Simulation summary

ordered Cs0.25Rb0.75IrTaO6 in P312 | DFT (r2SCAN) | shear modulus of elasticity 22 GPa | elastic modulus 57 GPa
Na2Pb2Te3 in R-3m | r²SCAN+rVV10 | density 6.09 g cm⁻³ | signed distance to the hull of all other phases (positive above) 43 meV per atom | atomization energy per atom 2.99 eV atom⁻¹